As6Bi2Sn3 [Cm], Sn-site vanadium (site 3 of 3), 1 in 9 by HSE06 → electronic density of states near the Fermi level (within about 0.4 eV) 0.226 states/eV per atom, spin polarisation of the electronic states near the Fermi level 12.15 %, cell spin magnetic moment 3.017 μ_B, maximum site-projected spin moment 2.639 μ_B
MnNi3Se2Te2 [Cmm2] by LDA → electronic density of states near the Fermi level (within about 0.4 eV) 0.695 states/eV per atom
L12 triiron aluminide by PBEsol → elastic stiffness c44 142.6 GPa, maximum site-projected spin moment 2.320 μ_B, ν_VRH 0.358 [measured: Fe3Al (D03, Fm-3m): ordered moment = 2.14 μB (for Fe, the other Fe site, not Fe1)]
HgLi2Se4Si [I-42m] by HSE12 → computed band gap 2.54 eV
Ta3TiC4 [R-3m], (11-20) surface, 7.8 Å film by r2SCAN → surface energy 3.59 J/m²
TaMoFe4 [P-3m1], (10-10) surface, 12.1 Å film by r2SCAN (remark: doubtful) → workfunction 4.42 eV
Mo2Pd3 [I4/mmm] by PBEsol → electronic density of states near the Fermi level (within about 0.2 eV) 0.889 states/eV per atom, Voigt–Reuss–Hill shear modulus 106.3 GPa, E_Hill 278.0 GPa, elastic stiffness c11 432.2 GPa, elastic stiffness c12 100.5 GPa, elastic stiffness c13 189.2 GPa
BiInSb6Te12 [P1], Sb-site Sn (site 4 of 6), 1 in 12 by LDA → computed electronic gap between occupied and empty levels 0.000 eV
Au2GaMn [Fm-3m], neutral Mn on the Au site, 32-atom cell, from the pure elements by r2SCAN → E_f 0.29 eV
ordered HgSn0.5Ge0.5As2 [I-4] by r²SCAN-L → computed electronic gap between occupied and empty levels 0.000 eV
CGe2Mn2Zr2 [I4/mmm], (100) surface plane, 5.7 Å film by PBEsol → surface energy 2.11 J/m²
AlO4W [C2/m], W-site Hf, 1 in 8 by r2SCAN → lattice constant a 9.131 Å, b 5.782 Å, lattice parameter c 4.567 Å, average bond length at the dopant site (6 nearest neighbors) 2.060 Å, ΔV/V (per-atom volumes) 1.443 %
ordered Mg0.5Zn0.5O [P-6m2] by HSE06 → computed band gap 2.96 eV [measured: Mg0.5Zn0.5O (alloy): band gap = 4.5 eV (film)]
ordered In0.75Ga0.25Te0.25Se0.75 [Pmn2_1], neutral Se on the Ga site, 32-atom cell by r²SCAN+D3(BJ)-ATM → cell spin magnetic moment 1 μ_B, maximum site-projected spin moment 0.419 μ_B
BeCs2O2 [C2/m] by HSEsol → computed smallest valence-to-conduction band gap at the same k-point 3.730 eV
orthorhombic lanthanum cuprate, La-site Cd, 1 in 8 by MACE-MPA-0 (machine-learned potential) → ΔE_sub 6.38 eV